HSE06 run on Na2BaSi2O6 (space group P21) finished: calculated direct band gap = 6.07 eV, calculated band gap with SOC = 6.07 eV
r2SCAN+U run on monoclinic Ni2 O10 P3 (space group P21/m) finished: calculated direct band gap = 0.33 eV
r2SCAN+rVV10 run on Cs2HfBrCl5 (space group I4mm) finished: calculated direct band gap = 4.14 eV, calculated band gap with SOC = 3.94 eV
HSE06 run on monoclinic Br6 Cd1 Pd1 Rb1 (space group C2) finished: calculated direct band gap = 1.67 eV
HSE06 run on monoclinic K1 O7 P2 V1 (space group P21/c) finished: calculated direct band gap = 3.23 eV
r2SCAN+rVV10 run on monoclinic Cd1 Cl8 Pb2 Sr1 (space group P2/m) finished: calculated direct band gap = 3.75 eV, calculated band gap with SOC = 3.20 eV
HSE06 run on monoclinic C2 Hg1 O6 Rb2 (space group C2/m) finished: calculated direct band gap = 2.63 eV, calculated band gap with SOC = 2.56 eV, calculated direct band gap with SOC = 2.61 eV
HSE06 run on C4H10Cl2GaN (space group P21/c) finished: calculated direct band gap = 6.18 eV, calculated band gap with SOC = 6.17 eV
HSE06 run on KCeMgBr6 (space group P-31c) finished: calculated direct band gap = 4.81 eV
HSE06 run on tetragonal Fe1 O6 Rh1 Te1 (space group P42nm) finished: calculated direct band gap = 2.43 eV, calculated band gap with SOC = 2.44 eV
HSE06 run on hexagonal B2 O12 Rb3 Ta3 (space group P-62m) finished: calculated direct band gap = 4.37 eV, calculated band gap with SOC = 4.14 eV, calculated direct band gap with SOC = 4.35 eV
HSE06 run on CsLi2As (space group Pmmn) finished: calculated direct band gap = 1.42 eV, calculated band gap with SOC = 1.42 eV
r2SCAN+U run on CsSrNpBr6 (space group P-31c) finished: calculated direct band gap = 2.86 eV, calculated band gap with SOC = 2.73 eV
HSE06 run on triclinic Ni1 O8 Rb6 Si2 (space group P-1) finished: calculated direct band gap = 4.37 eV, calculated band gap with SOC = 4.34 eV
GW (G0W0@r2SCAN) run on orthorhombic Sr2Ge (space group Pnma) finished: calculated direct band gap = 0.95 eV, QP weight at the VBM = 0.72, quasiparticle weight at the conduction band minimum = 0.74, calculated band gap with SOC = 0.95 eV, calculated direct band gap with SOC = 0.95 eV
HSE06 run on rhombohedral Cl2 Cs1 I1 (space group R-3m) finished: calculated direct band gap = 3.86 eV, calculated band gap with SOC = 3.37 eV, calculated direct band gap with SOC = 3.61 eV